DFT results

tetragonal LiIn2AlSb2Te2 in P-42_1m, #113 by r2SCAN+rVV10 => mean atomic volume 32.1 Å³ per atom
cubic La4AlTe3 in Pm-3m, #221 by r²SCAN => mean atomic volume 34.0 Å³ per atom
cubic Ba2BiScO6 in Fm-3m, #225 by r2SCAN+rVV10 => mean atomic volume 14.6 Å³ per atom
trigonal BeZrN2 in P3m1, #156 by r²SCAN => mean atomic volume 10.7 Å³ per atom
trigonal RbLiCuPO4 in P3_2, #145 by r²SCAN => mean atomic volume 13.7 Å³ per atom
Pt2Sb3Te in Pc by r2SCAN+rVV10 => mean atomic volume 23.1 Å³ per atom
rhombohedral YAl4N5 in R3m, #160 by r²SCAN => mean atomic volume 11.5 Å³ per atom
triclinic Ba2Ca13Ti15Tc2O48 in P1, #1 by r²SCAN => mean atomic volume 11.5 Å³ per atom
monoclinic HgBeO2 in P2_1, #4 by r2SCAN+rVV10 => mean atomic volume 12.3 Å³ per atom
monoclinic Ag2HgSnSe3S in Cm, #8 by r2SCAN+rVV10 => mean atomic volume 26.6 Å³ per atom
tetragonal Hf3GaGe4Te in I-4m2, #119 by r2SCAN+rVV10 => mean atomic volume 18.8 Å³ per atom
Ti6O7 in R-3 by r²SCAN => mean atomic volume 10.0 Å³ per atom